Simulation summary

Cd3 Cu2 Ga2 Hg1 Se8 (C2)
functional: PBEsol
mixing energy relative to CuHg2GaSe4 and CuCd2GaSe4 in the I-42m structure: 0.519 meV atom⁻¹

Cd1 Cu2 Ga2 Hg3 Se8 (C2)
functional: HSE06
remark: doubtful: it includes the strain energy of another functional's geometry
mixing energy relative to CuHg2GaSe4 and CuCd2GaSe4 in the I-42m structure: -0.010 meV atom⁻¹